Calculated properties

| Compound | System | Theory | Remark | Adsorption energy (negative if bound) [eV] |
|---|---|---|---|---|
| HNMe2 adsorbed on amorphous SiO2 with 2.1 OSiMe3 and 2.1 OH per nm² | 0.69 intact molecules per nm² | HSE06-D3//r²SCAN+rVV10 | not checked against measurements; distant slab atoms move, so it may depend on the cell's size; one small patch, and a learned potential made the glass; the surface is metastable, as it has a lower form | -0.86 |